{"compound": "A15 Nb₃Sb", "method": "r2SCAN", "remark": "doubtful", "density of states within about 0.2 eV of the Fermi level [states/eV per atom]": 0.427}
{"compound": "Ba2Mn2Sb2O", "space_group": "P63/mmc", "method": "PBEsol", "remark": "not the ground state", "energy of formation [eV/atom]": -0.9}
{"compound": "GeC5Si2", "space_group": "Cm", "system": "+2% uniaxial strain along [100]", "method": "r2SCAN", "longest distance from C to its first shell of neighbours [Å]": 2.016, "mean transverse strain [%]": -0.198}
{"compound": "SnEuSb₂", "space_group": "P3m1, #156", "method": "PBEsol", "mean Fermi velocity [10⁵ m/s]": 1.283, "largest spin moment on one atom [μB]": 6.525}
{"compound": "tungsten(IV) sulfide (WS₂)", "system": "isolated sheet, both in-plane lattice constants changed by +1.5%", "method": "revPBE", "energy relative to the unstrained cell [meV/atom]": 6.927, "mean in-plane stress, positive in tension [N/m]": 2.376}
{"compound": "Ga₄InSb₅", "space_group": "R3m, #160", "system": "+2% equibiaxial strain in (0001)", "method": "PET-OMat-S (machine-learned potential)", "energy relative to the unstrained cell [meV/atom]": 6.737, "mean in-plane stress, positive in tension [GPa]": 1.691}
{"compound": "FeSe", "system": "sheet", "method": "PBE", "remark": "doubtful", "mean distance to the nearest neighbour [Å]": 2.311, "height between the outermost atoms [Å]": 2.793, "lattice constant a [Å]": 3.683, "mean distance from the Se site to its 4 nearest neighbours [Å]": 2.311}
{"compound": "Ca₃SiTe", "space_group": "P6̄m2, #187", "method": "rev-vdW-DF2", "volume [Å³/atom]": 30}
{"compound": "VCuOTe", "space_group": "P4/nmm, #129", "system": "-1% equibiaxial strain in (001)", "method": "PBEsol", "density of states within about 0.2 eV of the Fermi level [states/eV per atom]": 0.472, "spin polarisation near the Fermi level [%]": 74.16, "largest spin moment on one atom [μB]": 1.973, "energy relative to the unstrained cell [meV/atom]": 1.878, "mean in-plane stress, positive in tension [GPa]": -2.012}
{"compound": "ZnMg₃O₄", "space_group": "P4/mmm, #123", "method": "PET-OMat-S+D3(BJ) (machine-learned potential)", "volume [Å³/atom]": 10}
{"compound": "Sn₂Cu₃Ag₃", "space_group": "Pmm2, #25", "system": "-0.5% equibiaxial strain in (001)", "method": "MACE-MPA-0 (machine-learned potential)", "energy relative to the unstrained cell [meV/atom]": 0.225, "mean in-plane stress, positive in tension [GPa]": -0.425}
{"compound": "HfZrN2", "space_group": "P4/mmm", "system": "P4/mmm order with 22% unlike pairs", "method": "PET-OMat-S (machine-learned potential)", "shear modulus (Hill average) [GPa]": 131.5, "Young's modulus (Hill average) [GPa]": 334.8, "highest zone-centre vibration of the computed cell [cm⁻¹]": 515.4, "energy relative to the P4mm order [meV/atom]": 3.665, "Poisson's ratio (Hill average)": 0.273, "longitudinal speed of sound in a polycrystal [km/s]": 6.364}